Simulation summary

When SrSc2Pd3 [P4/mmm, tetragonal] is calculated with r²SCAN, the nearest neighbours (Sc–Pd) is 2.77 Å and the nearest neighbours (Sr–Pd) is 3.30 Å.

When Y2NiRhB2N2 [P-4m2, tetragonal] is calculated with r²SCAN, the nearest neighbours (B–N) is 1.48 Å, the nearest neighbours (Ni–B) is 2.15 Å, the nearest neighbours (Rh–B) is 2.15 Å and the nearest neighbours (Y–N) is 2.33 Å.

When Ta3W2Fe [P4/mmm, tetragonal] is calculated with r²SCAN, the nearest neighbours (Ta–Fe) is 2.71 Å and the nearest neighbours (Ta–W) is 2.77 Å.

We ran r²SCAN on CaAu2ZnGa [I-4m2] and found that its nearest neighbours (Au–Ga) is 2.61 Å, its nearest neighbours (Au–Zn) is 2.61 Å and its nearest neighbours (Ca–Au) is 3.22 Å.

We ran r²SCAN on BaMgPdGa [R3m] and found that its nearest neighbours (Pd–Ga) is 2.61 Å, its nearest neighbours (Mg–Pd) is 2.70 Å and its nearest neighbours (Ba–Mg) is 3.39 Å.

When RhIr4 [I4/m, tetragonal] is calculated with r²SCAN, the nearest neighbours (Ir–Ir) is 2.70 Å and the nearest neighbours (Rh–Ir) is 2.71 Å.

We ran r²SCAN on ZrRe2 [P6_3/mmc, hexagonal] and found that its nearest neighbours (Re–Re) is 2.56 Å and its nearest neighbours (Zr–Re) is 3.08 Å.

We ran r²SCAN on Hf4AlGeC2 [P-6m2, hexagonal] and found that its nearest neighbours (Hf–C) is 2.26 Å, its nearest neighbours (Hf–Ge) is 2.86 Å and its nearest neighbours (Hf–Al) is 2.99 Å.

When TlCeGeS4 [P-1] is calculated with r2SCAN+rVV10, the nearest neighbours (Ge–S) is 2.18 Å, the nearest neighbours (Ce–S) is 2.87 Å and the nearest neighbours (Tl–S) is 3.18 Å.

We ran r2SCAN+rVV10 on CH6Br3CaP [P1] and found that its nearest neighbours (C–H) is 1.09 Å, its nearest neighbours (P–H) is 1.39 Å, its nearest neighbours (H–Br) is 2.56 Å and its nearest neighbours (Ca–Br) is 2.87 Å.

When Ba2LaPd [P4/nmm] is calculated with r²SCAN, the nearest neighbours (La–Pd) is 2.94 Å, the nearest neighbours (Ba–Pd) is 3.16 Å and the nearest neighbours (Ba–Ba) is 4.27 Å.

When Cd2AuGaTe4 [I-42m, tetragonal] is calculated with r2SCAN+rVV10, the nearest neighbours (Ga–Te) is 2.64 Å, the nearest neighbours (Au–Te) is 2.74 Å and the nearest neighbours (Cd–Te) is 2.81 Å.